{"formula": "orthorhombic Hf₇AlC₂N₂", "sg": "No. 25", "case": "under 12 GPa pressure", "xc": "BEEF-vdW", "mean density of states in a window of roughly ±0.4 eV centred on EF [states/eV per atom]": 0.477}
{"formula": "orthorhombic FeSnPb", "sg": "No. 46", "case": "spins antiparallel between neighbouring (100) planes", "xc": "DFT-PBEsol", "mean density of states in a window of roughly ±0.4 eV centred on EF [states/eV per atom]": 1.122, "largest atomic spin magnetic moment [μB]": 1.489, "E − EFM (reference started ferromagnetic) [meV per Fe atom]": 225.0}
{"formula": "tetragonal Mo₃Pt₁₂Al", "sg": "No. 123", "xc": "optB88-vdW", "mean density of states in a window of roughly ±0.4 eV centred on EF [states/eV per atom]": 0.953, "spin polarization ratio near the Fermi energy [%]": 15.74, "largest atomic spin magnetic moment [μB]": 1.383}
{"formula": "monoclinic Nb₃VAs₄Te₄", "sg": "No. 5", "xc": "DFT-PBEsol", "mean density of states in a window of roughly ±0.4 eV centred on EF [states/eV per atom]": 0.733, "spin polarization ratio near the Fermi energy [%]": 13.76, "largest atomic spin magnetic moment [μB]": 0.823}
{"formula": "monoclinic La₂PdPtAl₂N₂", "sg": "No. 11", "xc": "DFT-PBEsol", "mean density of states in a window of roughly ±0.4 eV centred on EF [states/eV per atom]": 0.353}
{"formula": "trigonal Sr₂AgHgBi₂", "sg": "No. 156", "case": "-1.5% isotropic strain within the (0001) plane", "xc": "DFT-PBEsol", "mean density of states in a window of roughly ±0.4 eV centred on EF [states/eV per atom]": 0.285, "energy relative to the unstrained structure [meV atom⁻¹]": 3.444, "avg. in-plane stress (+ = tension) [GPa]": -1.321}
{"formula": "monoclinic W₂V₂S₅Te₃", "sg": "No. 6", "case": "-1.5% isotropic strain within the (100) plane", "xc": "OFR2", "mean density of states in a window of roughly ±0.4 eV centred on EF [states/eV per atom]": 0.538}
{"formula": "rhombohedral Ba₄IrSe₆", "sg": "No. 167", "xc": "DFT-PBEsol", "mean density of states in a window of roughly ±0.4 eV centred on EF [states/eV per atom]": 0.617}
{"formula": "orthorhombic CeIn₂", "sg": "No. 65", "xc": "DFT-r2SCAN", "mean density of states in a window of roughly ±0.4 eV centred on EF [states/eV per atom]": 1.281, "largest atomic spin magnetic moment [μB]": 1.055}
{"formula": "tetragonal YbFe₂Ge₂", "sg": "No. 139", "case": "spins antiparallel between neighbouring (110) planes", "xc": "PBEsol+SOC", "remark": "4f moments left out", "mean density of states in a window of roughly ±0.4 eV centred on EF [states/eV per atom]": 0.899, "largest atomic spin magnetic moment [μB]": 1.675, "magnitude of the largest atomic orbital magnetic moment [μB]": 0.076}
{"formula": "orthorhombic HfZrTi₂Ge₈", "sg": "No. 25", "xc": "DFT-r2SCAN", "mean density of states in a window of roughly ±0.4 eV centred on EF [states/eV per atom]": 0.327}
{"formula": "tetragonal Hf₃Ru₂Ni", "sg": "No. 139", "case": "I4/mmm ordering, 67% unlike pairs", "xc": "DFT-HSE06", "mean density of states in a window of roughly ±0.4 eV centred on EF [states/eV per atom]": 0.464}
{"formula": "monoclinic Cd₇S₅Se₂", "sg": "No. 12", "xc": "DFT-PBEsol", "mean density of states in a window of roughly ±0.4 eV centred on EF [states/eV per atom]": 0.196}
{"formula": "orthorhombic SnCu₃O₄", "sg": "No. 25", "xc": "BEEF-vdW", "mean density of states in a window of roughly ±0.4 eV centred on EF [states/eV per atom]": 0.663, "spin polarization ratio near the Fermi energy [%]": -11.74, "largest atomic spin magnetic moment [μB]": 0.177}
{"formula": "orthorhombic La₃CeCu₂O₈", "sg": "No. 38", "xc": "DFT-r2SCAN", "remark": "doubtful: the average over energy may be far from the value at the Fermi level itself, and can even change the other way", "mean density of states in a window of roughly ±0.4 eV centred on EF [states/eV per atom]": 0.422}
{"formula": "tetragonal Cr₂NiAu", "sg": "No. 123", "xc": "DFT-HSE06", "mean density of states in a window of roughly ±0.4 eV centred on EF [states/eV per atom]": 0.483, "spin polarization ratio near the Fermi energy [%]": -15.40, "largest atomic spin magnetic moment [μB]": 3.532}